BaCa<sub>2</sub>MgSi<sub>2</sub>O<sub>8</sub> in #147, Al<sub>Si</sub> by DD-RSH-CAM → (2+/+) level relative to the valence band maximum 0.81 eV, (2+/+) level's depth below the conduction band minimum 7.99 eV, (+/0) level relative to the valence band maximum 1.53 eV, (+/0) level's depth below the conduction band minimum 7.27 eV, (0/-) level relative to the valence band maximum 2.86 eV, (0/-) level's depth below the conduction band minimum 5.95 eV
4H-silicon carbide, N<sub>C</sub>–N<sub>i</sub> pair by DFT-r2SCAN → (2+/+) level relative to the valence band maximum 0.07 eV, (+/0) level relative to the valence band maximum 0.45 eV
Mg2ZnSeS2 in Cmc21, Al on Zn's site by DFT-HSE06 (remark: further charges may be stable) → (+/0) level relative to the valence band maximum 3.75 eV, (+/0) level's depth below the conduction band minimum 0.06 eV, (0/-) level relative to the valence band maximum 3.77 eV, (0/-) level's depth below the conduction band minimum 0.04 eV
ZrO2 in Pca21, La on Zr's site by r²SCAN with HSE06 band edges → (0/-) level relative to the valence band maximum 0.87 eV, (0/-) level's depth below the conduction band minimum 4.62 eV